Computed values

GdNpO₅ (gadolinium neptunium oxide) in C2/c, monoclinic | DFT-r2SCAN | volume 15.8 Å³/atom
ScMg3Zn8 in R3m | DFT-r2SCAN | volume 16.2 Å³/atom